Simulation summary

sample 3 of the contact of amorphous Ti0.33Si0.67 on silicon with Si replaced by B at plane 3, site 2 (4 Si neighbours)
functional: a tunnelling model on r²SCAN (VASP, relaxed)
log10 of the specific contact resistivity in Ω·cm²: -9.44

In for Si in plane 1 (site 2, with 5 Ti and 2 Si as neighbours) at a contact of amorphous Ti0.50Si0.50 on Si, sample 9
functional: a tunnelling model on r²SCAN (VASP, relaxed)
log10 of the specific contact resistivity in Ω·cm²: -8.77